[r2SCAN] bcc W Σ5 (310)[001] symmetrical tilt grain boundary with Sn impurity, energetically preferred site, 0.79 nm² of boundary area per solute atom: minimum Sn-W distance from the solute = 2.72 Å, net Bader charge of the Sn solute = -0.05 e, V_Voronoi of the Sn solute = 18.9 Å3